Q: What does DD-PBE0 on HSE06 geometries give for the Ca–Hf complex (Ca_Al–Hf_Al) in wurtzite AlN (charge -1, spin 1/2, about C1 symmetry, nucleus: N with 4 Al at 1.87 to 1.90 Å, 3.59 Å from the atom with the most spin)?
A: The isotropic ¹⁴N hfcc is 20.2 MHz, the dipolar hyperfine coupling T of ¹⁴N (A∥ = A_iso + 2T) is 1.47 MHz, the C_Q(¹⁴N) is -0.29 MHz and the Voronoi spin population of the atom is 0.042 electrons.